Task: estimate the DSH result for CO₂ (R3̄c, rhombohedral) (at 2 GPa).
Answer: computed minimum vertical band gap 12.08 eV